Crystal  Symmetry  System  Theory  Remark  C_Q(⁵⁵Mn) [MHz]
alpha-GaN  -  vacancy–Mn defect pair (Va(N)–Mn(Ga)), charge -1, spin 2, about C1 symmetry, nucleus: Mn with 3 N at 2.10 to 2.14 Å, part of the defect and with the most spin  r²SCAN on HSE06 geometries  not checked against measurements; may be spin-contaminated  -34.5
BN  F-43m  Mn replacing B, charge +2, spin 1, about Td symmetry, nucleus: Mn with 4 N at 1.73 Å, part of the defect and with the most spin  HSE  not checked against measurements  0.00
rutile SnO2  P42/mnm  Mn on Sn's site, charge +1, spin 2, about C2v symmetry, nucleus: Mn with 6 O at 1.85 to 2.05 Å, part of the defect and with the most spin  PBEsol on HSE06 geometries  not checked against measurements  -7.85
monoclinic ZrO2  P21/c  Mn on Zr's site, charge -2, spin 5/2, about C1 symmetry, nucleus: Mn with 7 O at 2.09 to 2.45 Å, part of the defect and with the most spin  r²SCAN on HSE06 geometries  not checked against measurements  17.7